Tl2BiSbS4 (Pm) | r2SCAN | formation enthalpy -0.43 eV per atom
K2Zn2O3 (P21/c) | r2SCAN | formation enthalpy -1.55 eV per atom
cubic strontium molybdate(IV) | r2SCAN | formation enthalpy -2.64 eV per atom; vs lab value: formation enthalpy -306 kcal/mol (298 K)
Li3RhAl2 (P4/mmm) | r2SCAN | formation enthalpy -0.41 eV per atom
Cs2RuONI5 (Pnma) | r2SCAN+rVV10 | formation enthalpy -0.92 eV per atom
AgC2O2 (C2/m) | r2SCAN | formation enthalpy -0.39 eV per atom
AuSiBi (P213) | r2SCAN | formation enthalpy 0.14 eV per atom
full-Heusler HfMnRh2 | r2SCAN | formation enthalpy -0.83 eV per atom
Cs3LaI4Br2 (P-4) | r2SCAN | formation enthalpy -1.94 eV per atom
Rb3GaO3 (C2/m) | HSE06 | formation enthalpy -1.55 eV per atom
NaZn2GaO4 (Pmn21) | r2SCAN | formation enthalpy -1.84 eV per atom
antimony telluride (R3m) | rev-vdW-DF2 | formation enthalpy -0.10 eV per atom; vs lab value: Sb2Te3 (rhombohedral, R-3m): formation enthalpy -56.5 kJ/mol (298 K)